- low-density amorphous InGaZnO₄ (5.53 g/cm³), O atom (of a hydroxyl; neighbours Zn at 2.05 Å (which has 3 O), In at 2.14 Å (5 O); H at 0.973 Å; 0.97 Å from the defect) at interstitial H (charge -1; as a hydroxyl; nearest metals Zn at 2.6 Å, In at 2.8 Å, Ga at 2.9 Å, Ga at 2.9 Å and In at 3.1 Å): LAK on r²SCAN geometries (remark: such values missed their lab check; a learned potential made the glass; it may ionize in a larger cell; metals trap two of the electrons, and in HSE06 such forms are almost never as stable as charge +1) oxygen-17 quadrupolar coupling C_Q -6.02 MHz, EFG tensor asymmetry 0.62